Calculated properties

Formula  Case  Method  Remark  Result
amorphous-phase InGaZnO4  O atom (bonded to 2 In and 1 Ga; 3.75 Å from the defect) at an O vacancy holding one H (charge +1; as H on metal; the missing O was bonded to 1 Ga and 2 Zn; nearest metals Ga at 1.7 Å, Zn at 2.2 Å, Zn at 2.3 Å, Ga at 3.2 Å and Ga at 3.4 Å)  r²SCAN  such values missed their lab check; a learned potential made the glass  quadrupole coupling C_Q of ¹⁷O 4.43 MHz; field-gradient asymmetry η 0.41
amorphous Ga2O3  O atom (bonded to 3 Ga; 2.55 Å from the defect) at interstitial H (charge -1; as H on metal; nearest metals Ga at 1.6 Å, Ga at 1.7 Å, Ga at 2.5 Å, Ga at 2.6 Å and Ga at 3.2 Å)  HSE06 on r2SCAN geometries  such values missed their lab check; a learned potential made the glass; usually not the lowest form at this charge  quadrupole coupling C_Q of ¹⁷O 6.52 MHz
non-crystalline In–Ga–Zn oxide with [In]:[Ga]:[Zn] = 1:1:2  O atom (bonded to 1 In and 2 Zn; 3.49 Å from the defect) at interstitial H (charge +1; as a hydroxyl; nearest metals In at 2.5 Å, Zn at 2.5 Å, In at 2.7 Å, In at 2.7 Å and Zn at 2.7 Å)  LAK on r2SCAN geometries  such values missed their lab check; a learned potential made the glass  quadrupole coupling C_Q of ¹⁷O -1.84 MHz
non-crystalline In–Ga–Zn oxide with [In]:[Ga]:[Zn] = 1:2:1  O atom (bonded to 2 In and 2 Ga; 3.74 Å from the defect) at an O vacancy holding one H (charge +1; as H on metal; the missing O was bonded to 1 In, 1 Ga and 1 Zn; nearest metals Ga at 1.7 Å, Zn at 1.9 Å, In at 2.9 Å, Zn at 3.5 Å and Ga at 3.5 Å)  r²SCAN  such values missed their lab check; a learned potential made the glass; includes a lasting rearrangement of the glass  quadrupole coupling C_Q of ¹⁷O 2.31 MHz; field-gradient asymmetry η 0.58
amorphous InZnO_x (In/Zn = 1/3)  O atom (bonded to 3 In and 1 Zn at 2.02 to 2.45 Å), quenched, defect-free, sample ID 1  r²SCAN  such values missed their lab check; a learned potential made the glass  quadrupole coupling C_Q of ¹⁷O 4.14 MHz; field-gradient asymmetry η 0.40
non-crystalline In–Ga–Zn oxide with [In]:[Ga]:[Zn] = 3:2:1  O atom (bonded to 3 In and 1 Zn; 2.89 Å from the defect) at interstitial H (charge +1; as a hydroxyl; nearest metals Ga at 2.4 Å, In at 2.6 Å, Zn at 2.6 Å, Ga at 2.8 Å and In at 3.1 Å)  HSE06 on r2SCAN geometries  such values missed their lab check; a learned potential made the glass  quadrupole coupling C_Q of ¹⁷O 1.54 MHz
non-crystalline In–Ga–Zn oxide with [In]:[Ga]:[Zn] = 10:1:1  O atom (bonded to 4 In; 3.00 Å from the defect) at interstitial H (charge -1; as a hydroxyl; nearest metals In at 2.4 Å, In at 2.5 Å, In at 2.6 Å, In at 2.9 Å and In at 3.1 Å)  LAK on r2SCAN geometries  such values missed their lab check; a learned potential made the glass; it may ionize in a larger cell; metals trap two of the electrons, and in HSE06 such forms are almost never as stable as charge +1  quadrupole coupling C_Q of ¹⁷O 2.46 MHz
amorphous In-Ga-Zn oxide (In:Ga:Zn = 1:3:2)  O atom (bonded to 1 Ga and 2 Zn; 3.58 Å from the defect) at an O vacancy holding two H (charge +2; as one H on metal and a hydroxyl; the missing O was bonded to 2 In and 1 Ga; nearest metals Ga at 1.9 Å, In at 2.1 Å, In at 2.2 Å, Ga at 3.2 Å and Ga at 3.2 Å)  HSE06 on r2SCAN geometries  such values missed their lab check; a learned potential made the glass  quadrupole coupling C_Q of ¹⁷O 5.53 MHz